Calculated properties

According to r2SCAN on HSE06 geometries, an interstitial Li atom paired with a vacancy in c-silicon (charge +1, spin 1, about C3v symmetry, nucleus: Si with 4 Si at 2.36 Å, 5.82 Å from the atom with the most spin, mean of 3 alike) has a net spin on the atom (in its Voronoi cell) of 0.013 electrons.

According to PBEsol on HSE06 geometries, Mg on Hf's site next to Mg on Hf's site in HfO2 in Pca21 (charge -1, spin 1/2, about C1 symmetry, nucleus: Hf with 7 O at 2.04 to 2.50 Å, 3.25 Å from the atom with the most spin) (remark: this charge is never the stable one; the electron may be partly the host's own) has a net spin on the atom (in its Voronoi cell) of 0.005 electrons.

According to PBEsol on HSE06 geometries, an interstitial Au atom in 4H-silicon carbide (4H polytype, charge 0, spin 1/2, about C1 symmetry, nucleus: Si with 4 C at 1.81 to 1.90 Å, 2.69 Å from the atom with the most spin) (remark: this charge is never the stable one) has a net spin on the atom (in its Voronoi cell) of 0.042 electrons.

At the r2SCAN on HSE06 geometries level, a substitutional Ta impurity at the Hf site paired with a substitutional Mg impurity at the Hf site in ordered Hf0.5Zr0.5O2 in Pc, monoclinic (polar orthorhombic phase, Hf and Zr in alternate (001) planes, charge -2, spin 1/2, about C1 symmetry, nucleus: Zr with 7 O at 2.04 to 2.27 Å, 3.41 Å from the atom with the most spin) shows a net spin on the atom (in its Voronoi cell) of 0.018 electrons.